rev-vdW-DF2 run on H adatom on C-precovered, Al-terminated Al3Ta(110) (9.3 C/nm²), 1.4 nm² surface supercell (remark: the surface itself rearranges; the layer rearranges into a lower form than its reference; the layer has a lower arrangement that the search missed; the search may have missed a lower arrangement of the layer; may include a further rebuilding of the surface) finished: shortest H-Al distance (adsorbate H, surface Al) = 1.78 angstrom